{"formula": "monoclinic HfO2", "case": "pair made of niobium replacing hafnium and nitrogen replacing oxygen, charge -1, spin 1/2, on the O site with 4 Hf at a mean 2.20 Å, about C1 symmetry, nucleus: O with 2 Hf at 2.03 to 2.12 Å and 1 Nb at 2.10 Å, 2.1 Å from the atom with the most spin", "xc": "PBEsol on HSE06 geometries", "remark": "the sign means little, as η is near 1", "¹⁷O NQCC [MHz]": 1.08}